DFT results

With r2SCAN+U, we obtain for rhombohedral CuNi₂Fe₃(PO₄)₆ in R3 a worst-axis ρ0λ of 168 ×10⁻¹⁶ Ω m² and a transport spin polarization Pt of 32 %.
With r2SCAN, we obtain for monoclinic Ca₃Pt₄Ga₂ in C2/m a CIELAB lightness of 76, an a* coordinate in CIELAB color space of 2, a b* value of 4 and a C*ab of 4.
With r2SCAN, we obtain for orthorhombic Mg₅Rh₂Au in Pbam a reflectance at 450 nm of 53 %, a reflectance at 550 nm of 53 %, a reflectance at 633 nm of 53 % and a reflectance at 650 nm of 54 %.
Calculations on YSc3(BO3)4 in R32 with r2SCAN yield an yttrium 4d occupation number per atom of 1.0, a DOS-weighted average of E − E_VBM over occupied Y 4d states of -3.04 eV, a scandium 3d occupation number per atom of 1.1, a DOS-weighted average of E − E_VBM over occupied Sc 3d states of -3.16 eV, a boron 2p occupation number per atom of 1.0 and a DOS-weighted average of E − E_VBM over occupied B 2p states of -4.43 eV.